DFT-PBEsol predicts that Pr2Rh2Cu(130) surface (#64) has a work function Φ of 3.25 eV.
r2SCAN+rVV10 predicts that the (10-1) surface of In2Se5 (C2/m) (remark: perhaps lowered by a distortion) has a surface energy γ of 0.17 J m⁻².
DFT-r2SCAN predicts that Ni2Ir (#63) has a calculated density of 14.39 g cm⁻³, a decomposition energy ΔE_d (compound minus competing phases) of 46 meV per atom, a cohesive energy of the solid of 5.42 eV per atom and a N(E_F) of 1.27 per eV per atom.
r2SCAN+D4, with independent particles predicts that laitakarite (Bi4Se2S) (gap: HSE06) has a thickness for OD 3 at 193 nm of 79 nm, a film RI at 193 nm of 0.73 and an extinction coefficient κ of the film at a wavelength of 193 nm of 1.45.
Boltzmann equation in PBEsol predicts that beta-Ga2O3 (C2/m) (temperature: 300) has an average phonon thermal conductivity at 300 K from Boltzmann transport with the PBEsol functional of 16.20 W/m-K, a lowest directional κ_L at 300 K from the PBEsol phonon Boltzmann transport equation of 12.29 W/m-K, a lattice thermal conductivity anisotropy κ_max/κ_min at 300 K (PBEsol, BTE) of 1.70, a mean relative phonon linewidth at 300 K (BTE, PBEsol) of 1.38 % and a κ_C/(κ_P + κ_C) at T = 300 K (PBEsol phonon BTE) of 1.90 %. Measurements on Ga2O3 (C2/m) find a thermal conductivity of 21 W/(m K) (β).
time-dependent LDA gives TiMoC2 (#166) a main peak position of the TDDFT energy-loss function of 25.4 eV.
Boltzmann equation in r2SCAN+rVV10 gives CdZnSeS (#160) a coherence fraction κ_C/(κ_P + κ_C) at 300 K from r2SCAN BTE calculations of 2.00 %, a max-to-min anisotropy ratio of the phonon thermal conductivity at 300 K from r²SCAN BTE calculations of 1.06, a r2SCAN BTE phonon thermal conductivity κ_ph in the direction of poorest heat conduction at 300 K of 5.04 W/m-K, an average phonon linewidth-to-frequency ratio at 300 K from the Boltzmann transport equation with r2SCAN of 3.10 % and an average κ_lat (r2SCAN+vdW, 300 K) of 5.1 W/m-K.
HSE06, of the electrons alone, at long wavelengths predicts that Na2Ti12O25 (P1) has a n_max − n_min of 0.213 and a n of 2.109.
DFT-HSE06 gives BaAl2Sb2O7 (#155) an electronic dielectric constant of 3.12, a frequency of the lowest Γ-point optical mode of 47 cm^-1 and a max. Gamma-point phonon frequency (incl. LO/TO splitting) of 1019 cm^-1.
DFT-r2SCAN predicts that the (331) surface of ZrCu4Ag (F-43m) has a surface energy γ of 1.91 J m⁻².
DFT-r2SCAN gives SrZrSi2O7 (#14) a net magnetic moment μ of 0.00 μB/atom.
HSEsol gives MgHgSe2 (#122) an electronic dielectric constant of 6.19, a frequency of the lowest Γ-point optical mode of 32 cm^-1 and a max. Gamma-point phonon frequency (incl. LO/TO splitting) of 313 cm^-1.
DFT-HSE06 gives Cu2GaBS4 (I-4) a cell volume per atom of 16.5 Å³/atom.
PBEsol, for the best-conducting or the mean polarisation gives Ti3AlN (Pm-3m) (wavelength: 633, thickness: 10) (remark: above a zero of ε1 at 0.86 eV that is too damped to count) a lowest plasmon resonance energy (max-conductivity or avg. polarization) of 17.10 eV.
DFT-r2SCAN predicts that CeOs4B4 (#86) has a maximum magnetic moment on an individual atom of 0.48 μ_B, a μ_0M of 0.00 T and a magnetic energy difference ΔE = E_other − E_FM (lowest-energy other order) of -8 meV per magnetic atom.
GW (G0W0@r2SCAN) predicts that MgBe2Se3 (#36) (start: r²SCAN) has a calculated energy band gap of 5.19 eV.